First-principles data

V5Al2B4 (Immm) | r2SCAN | site magnetic moment (max.): 2.19 Bohr magnetons | volume magnetization μ_0M: 0.00 T | magnitude of the spin polarization at the Fermi level: 0.0 % | energy by which FM order is favored over the best competing order: -101.1 meV per magnetic atom
Cs3Ru2O8 (R-3m) | r2SCAN (remark: the magnetic order is undecided) | site magnetic moment (max.): 0.59 Bohr magnetons | volume magnetization μ_0M: 0.13 T | magnitude of the spin polarization at the Fermi level: 100 % | energy by which FM order is favored over the best competing order: 0.0 meV per magnetic atom